With DFT-HSE06, we obtain for CaGa4O7 (C2/c) a computed widest band gap in the vicinity of the Fermi level of 4.505 eV and a computed energy of the lowest unoccupied state relative to the highest occupied state of 4.505 eV. With rVV10, we obtain for the neutral Cu interstitial in S₆TiZr₂ (P-3m1) (36-atom cell) a computed widest band gap in the vicinity of the Fermi level of 0.347 eV and a computed energy of the lowest unoccupied state relative to the highest occupied state of 0.000 eV. Calculations on the (100) surface of BaNi2SnSb (P4/nmm) (9.0 Å film) with BEEF-vdW (remark: doubtful) yield a mean density of states in a window of roughly ±0.2 eV centred on EF of 0.855 states/eV per atom. With DFT-PBEsol, we obtain for a (110) slab of CrFeNbTa (P4mm) (4.3 Å film) a WF of 4.46 eV. Calculations on a (110) slab of H₂HfSe₂ (C2/m) (13.2 Å film) with DFT-PBEsol yield a surface energy of 0.41 J/m2. With MN15, we obtain for InPb2I5 (Fmmm) a computed widest band gap in the vicinity of the Fermi level of 3.966 eV and a computed energy of the lowest unoccupied state relative to the highest occupied state of 3.966 eV. Calculations on the neutral O interstitial in MnPd₃Pt₄ (I4/mmm) (32-atom cell) with DFT-r2SCAN yield a mean density of states in a window of roughly ±0.4 eV centred on EF of 0.933 states/eV per atom, a spin polarization P close to the Fermi level of 3.30 %, a total magnetic moment per cell of 22.05 Bohr magnetons and a largest single-site spin moment (m_max) of 4.168 Bohr magnetons. With DFT-HSE06, we obtain for AgCuIn₂Se₂Te₂ (C2) a formation enthalpy of -0.48 eV atom⁻¹. Calculations on Li on the Si site (site 2 of 2) in moganite (O₂Si) (1 in 18) with DFT-r2SCAN yield a unit-cell edge length a of 13.68 angstrom, a b-axis length of 4.957 angstrom, a length of lattice vector c of 8.838 angstrom, an average nearest-neighbor distance at the 4-coordinate dopant site of 1.814 angstrom and a change in average atomic volume of 1.930 %. Calculations on CsF₆HgNa (P312) with DFT (LDA) yield a mean density of states in a window of roughly ±0.4 eV centred on EF of 0.615 states/eV per atom. With DFT-PBEsol, we obtain for CoGeRuTi (F-43m) a K0 of 226 GPa. Calculations on a (100) slab of InPdZr₆ (I4/mmm) (8.8 Å film) with DFT-r2SCAN yield an average distance from each atom to its closest neighbor of 2.927 angstrom, a slab thickness between the outermost nuclei of 7.032 angstrom and a shortest interatomic distance d_min of 2.816 angstrom. With DFT-HSE06, we obtain for a (100) slab of AlCsH₂ (Cmcm) (5.9 Å film) a computed lowest direct band-gap energy E_dir of 0.896 eV. Calculations on a (110) slab of AgCuSn (F-43m) (10.7 Å film) with DFT-HSE06 yield a computed band gap Eg of 0.00 eV. With PBEsol+D3, we obtain for Ca3Ag2AuPSb2 (Amm2) (remark: doubtful: it includes the strain energy of another functional's geometry) a mixing enthalpy with respect to P-62m Ca₃Ag₃PSb₂ and P-62m Ca₃Au₃PSb₂ of -0.672 meV atom⁻¹. Calculations on a neutral Sr-on-Ti antisite in O₉Sr₃TaTi₂ (P-3m1) (45-atom cell, from the pure elements) with N12 (remark: doubtful: it includes the strain energy of another functional's geometry) yield a defect formation energy of 3.34 eV. With DFT-HSE06, we obtain for InGaSb2 (P3m1) a computed band gap Eg of 0.00 eV. In experiments on Ga0.5In0.5Sb (alloy, F-43m), the band gap is 0.34 eV. Calculations on Li on the Pd site (site 1 of 3) in Ag₄Pd₅Pt (P4/mmm) (1 in 20) with DFT-PBEsol yield a mean density of states in a window of roughly ±0.4 eV centred on EF of 0.797 states/eV per atom. Calculations on Sn substituting for Si (5-fold site) in Ba2Al4Si3Ge (C222) (1 in 9) with DFT-HSE06 yield a mean density of states in a window of roughly ±0.4 eV centred on EF of 0.265 states/eV per atom. Calculations on Cu on the Pt site (10-fold site) in MoPt₂Si₃ (Pmc2₁) (1 in 8) with r2SCAN+rVV10 yield a ΔE_sub of 1.58 eV. Calculations on C₃GeSi₃Sn (Amm2) with DFT-PBEsol yield a mean density of states in a window of roughly ±0.2 eV centred on EF of 0.106 states/eV per atom, a G_VRH of 83.58 GPa, an aggregate Young's modulus Y (VRH) of 209.7 GPa, a Voigt-Reuss-Hill Poisson ratio ν_VRH of 0.254, an estimated Vickers hardness (empirical correlation) of 12.62 GPa and a polycrystalline longitudinal sound velocity of 7.387 km s⁻¹. Calculations on an atomically thin sheet of Cu₂MoSe₄ (I-42m) (1 layer) with DFT-r2SCAN (remark: doubtful: it includes the strain energy of another functional's geometry) yield a formation enthalpy of -0.40 eV atom⁻¹. Calculations on a (100) slab of ordered Ba₀.₇₅Sr₀.₂₅ (C2/m) (6.1 Å film) with DFT-HSE06 (remark: doubtful: it includes the strain energy of another functional's geometry) yield a surface energy of 0.28 J/m2. Calculations on a (100) slab of Co₂La₂Mg₃ (C2/m) (5.0 Å film) with DFT-PBEsol yield a WF of 2.81 eV. With HISS, we obtain for Si on the Al site in AlTi₃Zn (C2/c) (1 in 6) a mean density of states in a window of roughly ±0.4 eV centred on EF of 0.675 states/eV per atom. Calculations on a (110) slab of AuCa₂Sr (P4mm) (8.0 Å film) with PET-MAD-S 1.6 (machine-learned potential) yield a surface energy of 0.54 J/m2. With DFT-PBEsol, we obtain for a (11-20) slab of CaPb₂Te₃ (P-3m1) (11.3 Å film) an electron affinity χ of 3.69 eV. Calculations on Al₆GaN₇ (Imm2) with DFT-HSE06 yield a computed widest band gap in the vicinity of the Fermi level of 4.350 eV and a computed energy of the lowest unoccupied state relative to the highest occupied state of 4.350 eV. Calculations on a neutral Hf monovacancy in HfMoN₂ (P-6m2) (32-atom cell) with DFT-r2SCAN yield a mean density of states in a window of roughly ±0.4 eV centred on EF of 0.333 states/eV per atom. With MS2, we obtain for a (110) slab of O₄TaY (I4₁md) (4.9 Å film) (remark: doubtful: it includes the strain energy of another functional's geometry) a surface energy of 0.69 J/m2. With DFT-PBEsol, we obtain for Al on the Pb site in CaPbS₄Sr₂ (P2/m) (25% Al) a computed widest band gap in the vicinity of the Fermi level of 1.983 eV and a computed energy of the lowest unoccupied state relative to the highest occupied state of 0.000 eV. With r2SCAN+D3(BJ)-ATM, we obtain for a (010) slab of CuRb₂S₄V (Fddd) (16.6 Å film) an ionization energy of 4.44 eV.